DFT results

crystal, symmetry, case, theory, remark, result
gas-phase dissociative ionization e⁻ + SeH(vinyl) → Se(vinyl) + H⁺ + 2 e⁻, -, -, ωB97M-V//ωB97X-D3(BJ), not checked against measurements, minimum energy thermochemically required for the reaction at 0 K 16.50 eV
H3O⁺-mediated Si–O bond hydrolysis in SiF3–OSiH3 (SiO2 cluster model) in aqueous solution, -, "3 additional explicit water molecules, 1 M etchant, associative mechanism", r2SCAN-D4/SMD//B3LYP-D4, "this method missed its lab check; the change with temperature is unreliable; probably too high, as the hydronium must stay beside the bond", per-bond log10 TST rate (rate in s⁻¹) for 1 M etchant at T = 80 °C 2.3; per-bond log10 TST rate (rate in s⁻¹) for 1 M etchant at T = 160 °C 2.4
"Si(100)-(2×1), with one H on each dimer atom", -, "reaction Si-H* + SiH3(NiPr2) → Si-SiH3* + HNiPr2 (ligand exchange on a hydrogen-ended surface), 1.18 nm² cell", transition-state theory on rev-vdW-DF2//r2SCAN+rVV10, not checked against measurements, "log10 k (s⁻¹) for barrier crossing from the adsorbed state, 100 °C -1.7; log10 k (s⁻¹) for barrier crossing from the adsorbed state, 200 °C 1.2; log10 k (s⁻¹) for barrier crossing from the adsorbed state, 300 °C 3.1; log10 k (s⁻¹) for barrier crossing from the adsorbed state, 400 °C 4.5"
"H3PO4-induced Ga–O cleavage of Ga(OH)2(H2O)–OSn(OH)3 in the aqueous phase (cluster representing an oxide of In, Ga, Zn or Sn, such as IGZO or ITO)", -, "3 added explicit waters, c(etchant) = 1 mol/L, via initial addition of the new group to the metal", ωB97M-V/C-PCM//B3LYP-D4, "this method missed its lab check; the change with temperature is unreliable; rough, as its top isn't a saddle; the metal has fewer neighbors than in many solids, so may react far more easily than its film; the metal may hold too few waters; ωB97M-V's barriers on metals are below measured ones; forms with a further bridge, which can be much lower, were left out", per-bond log10 TST rate (rate in s⁻¹) for 1 M etchant at T = 80 °C 8.3; per-bond log10 TST rate (rate in s⁻¹) for 1 M etchant at T = 160 °C 9.2
"restructured, hydroxylated h-La2O3(0001) surface bearing OH, after uptake of 1.7 HCl molecules per nm²", -, A = 1.20 nm² per surface cell, rev-vdW-DF2//r2SCAN+rVV10, "a rebuilt layer, which a real surface needn't reach", "modification-induced vacuum level shift, measured against the potential deep inside the slab 1.03 eV"
monoclinic HfO2, -, "Na incorporated on the Hf sublattice, N↑ − N↓ equivalent to 2 μB at q = +1 and 1 μB at q = 0", HSE06 + one-dimensional multiphonon theory, "the same atoms are lower as another defect; the host also self-traps holes; from an extrapolated curve; near or past the s-wave limit, so it only shows fast capture; such values missed their lab check badly, and real capture can be far faster", "direct multiphonon hole capture cross-section at 300 K, charge state 0 1.9e-15 cm²; direct multiphonon hole capture cross-section at 150 K, charge state 0 5.5e-16 cm²; direct multiphonon hole capture cross-section at 450 K, charge state 0 3.2e-15 cm²; direct multiphonon rate coefficient for hole capture at T = 300 K into the defect with initial charge q = 0 1.2e-08 cm³/s; Ea of the hole-capture cross-section σp(T) around 300 K (initial charge state q = 0) 0.04 eV"
tetragonal rutile SnO2, -, "C incorporated on the O sublattice, +4 charge state, C relaxes to an interstitial-like position next to the vacated site", r2SCAN, -, off-centre shift of carbon relative to the lattice site 2.97 Å
reaction of aqueous [LaF(H2O)8]2+ with F- to form [LaF2(H2O)6]+ and 2 H2O, -, -, r2SCAN-D4/SMD//B3LYP-D4 with no outer waters, the same calculation in ωB97M-V/SMD missed its lab check; the method's mean absolute error on like measurements is 8.8 log units, log K for binding at 25 °C 14.4
Si in place of Al at the 180° domain wall on (21-30) in wurtzite AlN, -, "an IDB* with a kink every 2½ cells, whose step moves those kinks, charge +1, one defect per 123 Å² of wall", r2SCAN+rVV10, -, "minimum bond length at Si in the minimum-energy configuration at the domain wall 1.76 Å; net atomic charge of Si from Bader analysis, most stable site at the DW 3.16 e; minimum Si bond length in the lower-energy domain 1.77 Å; net Bader charge of Si in the lower-energy domain 3.15 e"
the reaction RhCl(CO)* → RhCl* + CO* on Rh(211), -, -, r2SCAN+rVV10//rev-vdW-DF2, this method puts whole depositions too far uphill; the slab's lower magnetic state isn't used, reaction energy with each species adsorbed separately -0.14 eV
reaction Ta(NH3)Cp(CO)* → TaCp(CO)* + NH3* on N-terminated ε-TaN(10-11), -, -, harmonic transition-state theory on rev-vdW-DF2, "this method missed its lab check on barriers; the barrier may be far too high, as the path may not begin at the reactant's lowest pose", log10 of the rate constant of the forward reaction in s⁻¹ at 200 °C 7.2; log10 of the rate constant of the forward reaction in s⁻¹ at 300 °C 8.4; log10 of the rate constant of the forward reaction in s⁻¹ at 400 °C 9.3; log10 of the backward rate constant in site⁻¹ s⁻¹ at 300 °C and unit coverages 0.2
amorphous InGaZnO4 quenched at 270 K/ps, -, "Zn atom (bonded to 4 O; 3.80 Å from the defect) at interstitial H (charge -1; as a hydroxyl; nearest metals In at 2.6 Å, In at 2.7 Å, Ga at 2.8 Å, In at 2.8 Å and In at 3.0 Å)", LAK on r2SCAN geometries, "such values missed their lab check; a learned potential made the glass; metals trap two of the electrons, and in HSE06 such forms are almost never as stable as charge +1; includes a lasting rearrangement of the glass", ⁶⁷Zn quadrupole coupling constant (C_Q) 21.9 MHz
amorphous Ga-Zn oxide (Ga:Zn = 5:1), -, "O atom (bonded to 2 Ga and 1 Zn; 3.88 Å from the defect) at an O vacancy holding one H (charge -1; as H on metal; the missing O was bonded to 2 Ga and 2 Zn; nearest metals Ga at 1.4 Å, Ga at 1.7 Å, Ga at 2.1 Å, Ga at 3.0 Å and Ga at 3.6 Å)", LAK on r2SCAN geometries, "such values missed their lab check; a learned potential made the glass; metals trap two of the electrons, and in HSE06 such forms are almost never as stable as charge +1; the sign means little, as η is near 1", electric quadrupole coupling constant C_Q of the O-17 nucleus -3.86 MHz
SiHCl adsorbed on Si-terminated C54-TiSi2(111), -, -, rev-vdW-DF2, "some starts fell apart, so it may be short-lived", "q_Bader(ads) -0.20 e; adsorbate-induced work function change, one adsorbate per 1.36 nm² 0.18 eV; ω_max of the adsorbate (harmonic) 2106 cm^-1"
gas-phase reaction WMeCl5 → WCl5 + Me, -, -, PBE0-D3(BJ), spin-orbit coupling is treated only roughly, BDE_298 96.0 kJ mol⁻¹; ΔS_rxn at 298 K and 1 bar 153 J/(mol K)
RP Ca3Zr2O7, -, "(001) film at +2% biaxial strain, space group Cmc21", HSE06 on r2SCAN+rVV10 geometries, not checked against measurements, theoretical Eg 5.55 eV
"interstitial Na impurity in hydrogenated silicon carbonitride dielectric (amorphous SiCN:H, [H] = 39 at.%)", -, "0 charge state, average over supercells", r2SCAN, not checked against measurements; the glass is a bond-switching model; charge or spin leaves the guest in some cells, barrier to diffuse 10 Å from its lowest-energy site 0.89 eV
surface reaction CH3CH_ads → CH3_ads + CH_ads over Co(0001), -, -, rev-vdW-DF2, this method missed its lab check, barrier height from the adsorbed reactant to the transition state 0.97 eV
amorphous oxide with a metal composition of In:Ga:Zn = 1:1:4, -, "O atom (bonded to 2 In and 2 Zn at 1.97 to 2.19 Å), quenched structure 2, no defects", HSE06 on r2SCAN geometries, such values missed their lab check; a learned potential made the glass, electric quadrupole coupling constant C_Q of the O-17 nucleus 1.95 MHz
atomic O adsorbed on Ir(111) precovered with 1.9 (MeCp) per nm², -, lateral cell area: 1.61 nm², rev-vdW-DF2, this method missed its lab check on clean surfaces, E_form using H2O gas and H2 gas as references 0.40 eV
normal-density amorphous SiO2 generated by bond switching, -, "one CO molecule, lowest-energy solute site in one amorphous cell, centred 3.26 Å from the nearest atom of the solute-free host, minimum solute–host separation r(C–O) = 3.13 Å", PBE0-D3(BJ) on r2SCAN+rVV10 geometries, not checked against measurements; the glass is a bond-switching model, "solution energy E_sol (gas-phase reference, negative = bound) -0.34 eV"
TaCl5 adsorbed on bare RuAl(110), -, "coverage 1.00 per nm², intact", vdW-DF2, "at best metastable, as a reacted form is lower in r2SCAN+rVV10", closest bonding distance of adsorbate Ta to surface Al 2.75 Å
isolated Mo adatom on Mo(110) with 0.25 ML of Bi substituted into the surface layer, -, -, r2SCAN+rVV10, the added element's arrangement is assumed, "minimum adatom–Mo distance at the TS of the lowest-barrier hop 2.25 Å; height above the topmost atom of the clean surface at the saddle point of the lowest-barrier hop 0.68 Å; Bader charge at the transition state for the most favourable hop 0.04 e; absolute value of the Hirshfeld-projected spin moment on the adatom, easiest-hop TS 0.87 μB"
"polar orthorhombic (Pca21) ZrO2 with 12.5% Ce on the cation sites, the dopants clustered on neighbouring sites", -, "σ = 0, Zr28Ce4O64 cell, lowest unconstrained +P → −P path found for 32 f.u.", LDA, not checked against measurements, energy barrier for polarization reversal 13.0 meV per formula unit
wurtzite AlN with Zn on 8.33% of the cation sites and Si on 8.33% of the cation sites, -, "(0001) film at 0% biaxial strain, one quasi-random Al40Zn4Si4N48 cell, uniform polarization reversal through the layered hexagonal structure", PBEsol, not checked against measurements, "energy barrier for polarization reversal 415.5 meV per formula unit; ΔE between final and initial polarization states, E_final − E_initial, with dopants kept on their original sites 0.6 meV per formula unit; Ps = ΔP/2 along the c axis 135.5 μC cm⁻²"
aqueous oxidation of the Ge-H bond of GeH(GeH3)2-H (a cluster model of germanium) by H2O2 with HF, -, "3 additional explicit water molecules, 1 M preassociated etchant, single-step oxidation", ωB97M-V/SMD//B3LYP-D4, this method missed its lab check, ΔGRC relative to isolated reactants (T = 25 °C) 23.1 kJ mol⁻¹; ΔG(separated reactants → product complex) at 25 °C -353.3 kJ mol⁻¹
the gas-phase reaction MoO2(acac)2 + H2 → MoO2H(acac) + Hacac, -, acac: acetylacetonato, transition-state theory on PBE0-D3(BJ), not checked against measurements, "log10(k_obs/s⁻¹) under pseudo-first-order conditions, 100 Pa co-reactant, 200 °C -10.6; log10(k_obs/s⁻¹) under pseudo-first-order conditions, 100 Pa co-reactant, 300 °C -8.0; log10(k_obs/s⁻¹) under pseudo-first-order conditions, 100 Pa co-reactant, 400 °C -6.1"
4H-SiC, P63mc, "pair made of a C vacancy and Mg incorporated on the Si sublattice, 4H polytype, charge +1, spin 1/2, on the hexagonal site of Si and the quasi-cubic site of C, about C1 symmetry, nucleus: Si with 4 C at 1.85 to 1.89 Å, 1.85 Å from the atom with the most spin, mean of 2 alike", r2SCAN on HSE06 geometries, -, spin density integrated over the atom's Voronoi cell 0.004 electrons
the gas-phase reaction Zn(OiPr)2 → Zn(OH)(OiPr) + propene, -, -, transition-state theory on ωB97M-V//PBE0-D3(BJ), not checked against measurements, log10 of the high-pressure-limit rate constant in s⁻¹ at 200 °C -14.1; log10 of the high-pressure-limit rate constant in s⁻¹ at 300 °C -9.1; log10 of the high-pressure-limit rate constant in s⁻¹ at 400 °C -5.6
gaseous GaBr3(NHMe2)⁻, -, "doublet, anion of: tribromo(dimethylamine)gallium", ωB97X-D3(BJ), -, maximum Br–Ga–N valence angle 93 deg
gaseous RuBr4, -, name: ruthenium tetrabromide, binary-encounter-Bethe (BEB) theory on Hartree-Fock orbitals with an ωB97M-V threshold, not checked against measurements; Hartree-Fock's electronic state may differ from DFT's, ionization rate constant Kiz for Maxwellian electrons at Te = 2 eV 6.1e-16 m³/s; ionization rate constant Kiz for Maxwellian electrons at Te = 3 eV 4.8e-15 m³/s; ionization rate constant Kiz for Maxwellian electrons at Te = 5 eV 3.1e-14 m³/s; ionization rate constant Kiz for Maxwellian electrons at Te = 10 eV 1.5e-13 m³/s
gas-phase DEA reaction RuCl3 + e⁻ → RuCl2⁻ + Cl, -, -, ωB97M-V//ωB97X-D3(BJ), not checked against measurements, minimum energy thermochemically required for the reaction at 0 K -0.45 eV